Simulation summary

| compound | space group | theory | result |
|---|---|---|---|
| Rb2InBiBr6 | Fm-3m, #225 | hybrid DFT (HSE06) | computed direct gap E_g,dir 1.255 eV; optical transition energy (median) 4.280 eV |
| SnH3BCl5NSi | P2_1/m, #11 | BEEF-vdW | computed direct gap E_g,dir 5.192 eV |